Simulation summary

When Cd2Ge2P3As (C2, No. 5) is calculated with r²SCAN0, the theoretical largest gap near EF is 2.201 eV and the theoretical electronic gap between occupied and empty levels is 2.201 eV.
We ran vdW-DF3-opt2 on a (001)-oriented surface of CaNiIn2 (Cmcm, No. 63) (thickness t = 15.0 Å) and found that its theoretical bandgap energy is 0.00 eV.
We ran r2SCAN on a (001)-oriented surface of KCl3 (potassium trichloride) (P-1, No. 2) (thickness t = 7.6 Å) and found that its VBM depth below vacuum is 7.36 eV.
When CaMnFeSi2 (I-4m2) is calculated with optB86b-vdW, the mean density of states in a window of roughly ±0.2 eV centred on EF is 0.599 states/eV per atom, the spin polarisation of the electronic states near the Fermi level is -23.77 % and the highest spin magnetic moment among all atomic sites is 2.091 μB.
We ran PBEsol on Pd substituting for Fe in FeIr3 (P4/mmm) (1 in 8) and found that its ΔE_sub is 0.77 eV.
When a (10-10)-oriented surface of MgCd3Zn2S6 (P31m, No. 157) (thickness t = 12.0 Å) is calculated with MACE-MPA-0+D3(BJ) (machine-learned potential), the surface formation energy is 0.49 J/m^2.
When Sn substituting for As in Ca2ZnNAs (P4/mmm) (1 in 6) is calculated with WC (remark: doubtful: it includes the strain energy of another functional's geometry), the ΔE_sub is 1.48 eV.
We ran r2SCAN on a neutral Ga vacancy (site 1 of 6) in InGa6Sb7 (P1) (28-atom cell) and found that its mean outward displacement of first-shell atoms from the defect site is -0.271 Å and its maximum change in position of a host atom is 0.310 Å.